compound, space group, case, theory, remark, result
α-cristobalite SiO2(101) with 4.9 single silanols per nm², -, "band of the O-H stretch of OH bonded to B (one mode per cell) at the reacting site before the step B-O-H* + HfCl4 → B-O-HfCl3* + HCl (earlier: BCl3 binds at O-H and loses Cl as HCl, then H2O replaces the grafted group's Cl with OH, releasing HCl (twice)), 1.6 nm² cell", rev-vdW-DF2, -, mean length of the bonds involved in the stretch 0.973 angstrom
HfO2, Pca21, "Y–Y defect pair (Y_Hf–Y_Hf), in its lowest form at each charge", DD-r²SCAN, not checked against measurements, "V_rel (q = 0) 18.3 Å^3; strain derivative of the formation energy in charge state 0 under tensile biaxial strain in the (001) plane -335 meV/%; dE_f/dε (uniaxial stress ∥ [100], tensile ε > 0, q = 0) -59 meV/%"